A neutral Mg-on-Ge antisite in Rh3Mg2Ge2 [R-3m] (28-atom cell) was studied in DFT-r2SCAN, where its average DOS within approximately ±0.4 eV of the Fermi level equals 0.405 states/eV per atom.

Neutral H at an interstitial site in NiFeHf6 [C2/m] (32-atom cell) was studied in vdW-DF3-opt1, where its average DOS within approximately ±0.4 eV of the Fermi level equals 1.020 states/eV per atom.

Re substituting for Ni in L10 NiFe [P4/mmm] (12.5% Re) was studied in DFT-PBEsol (remark: doubtful), where its average DOS within approximately ±0.4 eV of the Fermi level equals 0.914 states/eV per atom, its spin polarization near EF equals -22.69 %, its net spin magnetisation per cell equals 21.18 Bohr magnetons and its max. atomic spin moment ms equals 2.275 Bohr magnetons.

Within DFT-HSE06, N substituting for C (site 1 of 2) in AlHf4C3 [P63/mmc] (16.7% N) is found to have an average DOS within approximately ±0.4 eV of the Fermi level of 0.225 states/eV per atom.